DFT results

1. Hf2Ru5AlB2 (space group P4/mbm): r²SCAN B 2p orbital occupancy per atom 2.4, B 2p-band center vs. EF (occupied states) -4.04 eV
2. La4RuRh2 (space group C2/m): r²SCAN Rh 4d orbital occupancy per atom 8.3, Rh 4d-band center vs. EF (occupied states) -2.39 eV
3. C₈H₁₇NO₂ (space group P2₁, No. 4): HSE calculated smallest direct band-gap energy Eg,dir 6.77 eV, calculated band gap including spin-orbit coupling 6.72 eV
4. HfNiP (space group P63/mmc): r²SCAN main component Vzz of the EFG tensor at Hf 1.84 ×10²¹ V/m², asymmetry parameter η of the Hf EFG tensor 0.00, unsigned quadrupole coupling constant (QCC) of Hf 150 MHz, highest-frequency Hf NQR line 32.0 MHz, main component Vzz of the EFG tensor at Ni -0.65 ×10²¹ V/m², asymmetry parameter η of the Ni EFG tensor 0.00
5. KMoO(PO₄)Cl (space group P4/nmm, No. 129): r2SCAN+U P–O nearest-neighbor distance 1.54 Å, Mo–O nearest-neighbor distance 1.66 Å, Mo–Cl nearest-neighbor distance 2.61 Å, K–O nearest-neighbor distance 2.99 Å
6. ScTaO₄ (space group C2/c, No. 15): r²SCAN volume per atom 11.0 Å^3/atom
7. Mg3Al2 (space group Cmmm): r²SCAN plasma energy 8.48 eV, √⟨v_F²⟩ 11.6 ×10⁵ m/s, bulk resistivity × electron mean free path 8.50 ×10⁻¹⁶ Ω m², lowest plasma frequency ωp 8.29 eV, highest plasma frequency ωp in any direction 8.77 eV, best-axis ρλ 7.76 ×10⁻¹⁶ Ω m²
8. NpSnCl₆ (space group R3̄, No. 148): r2SCAN+U mean Bader basin volume V_Bader of Np 18.5 Å3, mean Bader basin volume V_Bader of Sn 22.3 Å3, mean Bader basin volume V_Bader of Cl 33.1 Å3